First-principles data

When hexagonal Ta$_3$Nb$_2$VN$_6$ [P$\bar{6}$, No. 174] is calculated with vdW-DF-cx (remark: doubtful: it includes the strain energy of another functional's geometry), the mixing enthalpy with respect to P$\bar{6}$ TaNbN$_2$ and P$\bar{6}$ TaVN$_2$ is 10.44 meV per atom.